Computed values

Crystal & Space group & Method & Result \\
\hline
Mn$_3$W$_2$Si & P6$_3$/mmc, no. 194 & r2SCAN & calculated density 12.23 g/cm3; energy relative to competing phases 48 meV per atom; atomisation energy per atom 5.19 eV per atom; electronic density of states at the Fermi level N(E$_F$) 0.45 per eV per atom \\
Ra4Ba4PtHf7O24 & P-43m & r²SCAN+rVV10 & calculated density 9.42 g/cm3; energy relative to competing phases 6 meV per atom; atomisation energy per atom 6.86 eV per atom \\